Simulation summary

Q: What does LAK on r2SCAN geometries give for an O atom (bonded to 4 In; 3.52 Å from the defect) at an O vacancy holding one H (charge +1; as H on metal; the missing O was bonded to 3 In; nearest metals In at 2.1 Å, In at 2.3 Å, In at 2.4 Å, Zn at 3.1 Å and In at 3.8 Å) in amorphous In-Zn oxide (In:Zn = 5:1) (remark: such values missed their lab check; a learned potential made the glass)?
A: The electric quadrupole coupling constant C_Q of the O-17 nucleus is 2.82 MHz.

Task: estimate the rev-vdW-DF2//r2SCAN+rVV10 result for the reaction GaCl2* → GaCl* + Cl* (decomposition of an adsorbed fragment; the group's Cl moves to a surface Al atom that is three or more bonds from its site, and its Ga atom bonds to a surface N atom that is two bonds from its site) at two bonded surface atoms (Al-H and N-GaCl2) on otherwise clean AlN(10$\bar{1}$0) surface (1.23 nm² cell) (remark: not checked against measurements; the initial surface has a lower form; the surface rearranged as it relaxed).
Answer: E$_{rxn}$ -0.59 eV

Task: estimate the HSE06 on r2SCAN geometries result for an O atom (bonded to 4 In; 2.75 Å from the defect) at an O vacancy (charge 0; the missing O was bonded to 4 In; nearest metals In at 1.6 Å, In at 1.9 Å, In at 2.0 Å, In at 2.7 Å and In at 3.6 Å) in amorphous InGaZnO_x (In/Ga/Zn molar ratio 4/1/1) (remark: such values missed their lab check; a learned potential made the glass).
Answer: electric quadrupole coupling constant C_Q of the O-17 nucleus -3.14 MHz

Q: What does r2SCAN+rVV10 on rev-vdW-DF2 geometries give for an ordered monolayer of the carboxylic acid C7H5F9O2 (R-COOH → RCOO* + ½ H2, R = 1H,1H,2H,2H-perfluorohexyl) on bare Ta(110) (3.26 molecules per nm², 1 per cell) (remark: this kind of calculation missed its lab check; such changes were mostly too negative; a carboxylate has bent over, and binds through its carbon too)?
A: The work function change upon coating is 0.23 eV.

Q: What does r2SCAN-D4/SMD//B3LYP-D4 with 12 explicit outer waters give for the aqueous equilibrium [Pt(C2H4NO2)(H2O)2]⁺ ⇌ [Pt(C2H4NO2)(OH)(H2O)] + H⁺ (ligand, in any protonation state: glycinate) (remark: the same calculation in ωB97M-V/SMD missed its lab check; the method's mean absolute error on like measurements is 2.6 log units)?
A: The acid dissociation exponent at 25 °C is 3.4.

Task: estimate the r2SCAN meta-GGA result for N on C's site next to P on C's site in 4H-SiC [P63mc] (in its lowest form at each charge) (remark: not checked against measurements).
Answer: min eig(P$_{ij}$), elastic dipole tensor, q = +1, E$_F$ − E$_{VBM}$ = 0 (positive for expansion) 11.3 eV, elastic dipole tensor, middle principal component, q = +1, E$_F$ at VBM, positive if the defect expands the lattice 13.5 eV and maximum eigenvalue of the elastic dipole tensor P$_{ij}$ for q = +1 and E$_F$ = E$_{VBM}$ (positive = expansive) 16.8 eV

Q: What does CCSD(T)//ωB97X-D3(BJ) give for the gas-phase reaction MoCl$_5$ + HBr → MoBrCl$_4$ + HCl (remark: the same calculation in ωB97M-V missed its lab check on transition metals' reaction enthalpies)?
A: The heat of reaction ΔH at 298 K is -10.7 kJ mol⁻¹.

Q: What does r2SCAN meta-GGA give for Nb solute atom at the [001] symmetric tilt Σ5 (310) grain boundary in face-centred cubic Cu (substituting for Cu 3.3 Å from the boundary plane, one solute atom per 0.81 nm²) (remark: this method missed its lab check)?
A: The energy of the segregated solute minus that of the solute on a substitutional site in bulk Cu is -0.18 eV.

Q: What does r2SCAN+rVV10 on rescaled r2SCAN geometries give for the bound I–vacancy pair, with the vacancy on the Ti site, in TiSi [No. 62] (I next to 6 Si and 4 Ti, host Si displaced off the lattice sites) (remark: not checked against measurements; the lowest interstitial has a host atom off its site, which may take a high barrier to reach; in the undisturbed crystal it would dissolve less, bind to vacancies much more strongly and perhaps move faster; the small cell strains the interstitial, raising its energy)?
A: The binding energy E$_b$ between the vacancy and the I interstitial (zero-point vibrations omitted, positive if binding is favourable) is 5.49 eV and the E$_b$(I–vacancy) for interstitial I (positive = bound, incl. r²SCAN ZPE) is 5.49 eV.

Task: estimate the HSE06-D3(BJ)//r2SCAN+rVV10 result for a neutral Te atom on P's site in clean InP(110) (1.47 nm² cell) (remark: r2SCAN+rVV10 missed its lab check; its electronic state is in doubt; may include the trapping of the dopant's carrier).
Answer: total-energy difference E$_{surface}$ layer − E$_{6th}$ layer -1.35 eV, E(layer 2) − E(layer 6) -0.54 eV, ΔE$_{seg}$ from layer 6 to layer 3, negative when the atom prefers layer 3 -0.40 eV and E$_{seg}$(6→4), negative = favourable -0.18 eV

Q: What does rev-vdW-DF2 give for AlCpI adsorbed on Al-terminated NiAl(100) (remark: this method missed its lab check; an adsorbate's ring lies on the surface, and has nearly left its metal; some starts fell apart, so it may be short-lived)?
A: The formation energy w.r.t. Al(s) + CH$_4$(g) + HI(g) + H$_2$(g) is 2.18 eV.

Task: estimate the ωB97M-V//ωB97X-D3(BJ) result for the gas-phase dissociation VEt4 → VEt3 + C2H5 (remark: not checked against measurements).
Answer: bond dissociation energy at 0 K 1.91 eV

Q: What does B2GP-PLYP-D3(BJ)//ωB97X-D3(BJ) give for the gas-phase dissociative ionization e⁻ + Co(CO)(NO)(thf) → Co(NO)(thf) + CO⁺ + 2 e⁻ (thf: tetrahydrofuran) (remark: not checked against measurements)?
A: The 0 K thermochemical threshold energy is 15.11 eV.

Q: What does r2SCAN+rVV10 give for the reaction W-O + HCl → W-Cl + H-O of one molecule with one W-O bond in WO$_3$ with an amorphous structure (at one 1.76 Å bond picked for a low product, with the attacked W bonded to 5 O, and the leaving O to 2 W at an angle of 126° to the bond, in the product) (remark: a learned potential made the glass; its cells are open ones, with large voids; the molecule splits at another bond first)?
A: The QTAIM charge of the attacked W center is 2.95 e, the partial charge (Bader) on the leaving O is -1.32 e, the Bader charge on the Cl atom of the molecule is -0.51 e and the Bader effective charge of the H atom that undergoes transfer is 0.64 e.

Q: What does RPBE on rescaled r2SCAN geometries give for a free-standing (001) slab, 2.98 nm thick, of TiSi$_2$ [No. 70] (with a the shortest axis and c the longest, 14 atomic layers, with 5.1 N atoms/nm² adsorbed in an ordered layer on the top face) (remark: this method missed its lab check on elements' work functions)?
A: The work function Φ averaged over both faces is 3.89 eV.

Q: What does r2SCAN meta-GGA give for an ordered alloy formed by replacing 1 out of every 16 Ru atoms with Ir in Ru [No. 194] (neutral Ru15Ir cell of symmetry P-6m2, in tension along [0001], other stresses relaxed)?
A: The true stress at 1% tensile strain is 5.79 GPa, the true stress at 2.5% tensile strain is 14.0 GPa, the true stress at 5% tensile strain is 26.4 GPa, the true stress at 7.5% tensile strain is 36.8 GPa, the true stress at 8.8% tensile strain is 41.1 GPa and the true stress at 10% tensile strain is 43.7 GPa.

Task: estimate the r2SCAN meta-GGA result for a He interstitial in CoSi$_2$ [No. 225] (most stable site, He next to 8 Si and 6 Co, He taken from He gas) (remark: not checked against measurements).
Answer: solution energy without ZPE correction 2.05 eV and heat of solution with zero-point correction 2.18 eV

Q: What does PBE0-D3(BJ)/SMD//B3LYP-D4 with no outer waters give for the aqueous equilibrium [Ge(H2O)4]²⁺ + H2PO4⁻ ⇌ [Ge(H2PO4)(H2O)3]⁺ + H2O (ligand, in any protonation state: phosphate) (remark: the same calculation in ωB97M-V/SMD missed its lab check; the method's mean absolute error on like measurements is 10.0 log units)?
A: The log10 of the stability constant at 25 °C is 13.4.

Task: estimate the r2SCAN meta-GGA result for S-site F paired with S-site C in 2H-MoS$_2$ (2H polytype, at the measured lattice, charge 0, C3v symmetry, local vibrational mode: the 2nd highest of 2, 2-fold degenerate).
Answer: harmonic vibrational frequency 629 1/cm, harmonic vibrational frequency ω calculated with the smaller number of displacements used for comparing DFT functionals 633 1/cm and harmonic vibrational wavenumber after ¹²C → ¹³C isotopic substitution of the defect's C 606 1/cm

Q: What does rev-vdW-DF2 give for the transfer of one hydrogen atom from Si$_2$H$_6$* to the surface, leaving SiH$_3$SiH$_2$*, on CoSi(100) (Co/Si-terminated, 4.3 preadsorbed PF$_3$/nm²) (1.17 nm² cell)?
A: The length of the breaking Si-H bond in the transition state is 2.27 angstrom, the magnitude of the imaginary frequency at the transition state in the rigid-slab approximation is 375 1/cm, the q$_{ads}$(TS), net Bader charge is 0.07 e and the change in forward activation energy on including zero-point energy is -0.07 eV.

Q: What does RPBE//rev-vdW-DF2 give for the decomposition of adsorbed NbBr$_5$ to adsorbed NbBr$_4$ and adsorbed Br on silicon-terminated NbSi$_2$(10$\bar{1}$2) with 13.7 preadsorbed silicon atoms per square nanometer (1.53 nm² cell) (remark: the layer has a lower arrangement that the search missed; the barrier may be too high, as the path starts above the reactants' lowest state; the surface itself rearranges; the clean surface was searched harder than the layer)?
A: The change in transition-state energy from the clean surface, with both energies relative to the gas is 1.22 eV.

Q: What does r2SCAN+rVV10 give for a single Zn adatom at an A step (with a square microfacet) of Ir(111) (remark: this method missed its lab check on metal adatoms)?
A: The energy change on adsorbing a free atom at the step's foot (negative if bound) is -3.264 eV.

Task: estimate the LAK on r2SCAN geometries result for an O atom (bonded to 2 In and 2 Zn at 1.88 to 2.22 Å) in amorphous InGaZnO_x (In/Ga/Zn molar ratio 2/1/3) (defect-free, quenched sample 3) (remark: such values missed their lab check; a learned potential made the glass).
Answer: electric quadrupole coupling constant C_Q of the O-17 nucleus 3.05 MHz

Q: What does G0W0@ωB97X-D3(BJ)//ωB97X-D3(BJ) give for gaseous SbCl2(OMe) (name: dichloro(methoxo)antimony) (remark: not checked against measurements)?
A: The binding energy of the occupied level numbered 14 from the HOMO, degenerate sets counted once is 24.7 eV, the binding energy of the occupied level numbered 15 from the HOMO, degenerate sets counted once is 25.5 eV and the binding energy of the occupied level numbered 16 from the HOMO, degenerate sets counted once is 31.0 eV.